Simulation summary

TiSi [Pnma, orthorhombic], S hopping between interstitial positions, S surrounded by 2 Si and 3 Ti at the rate-determining saddle point for three-dimensional diffusion / DFT (r2SCAN) / Bader charge of S: -1.66 e / Bader volume of S: 17.4 Å³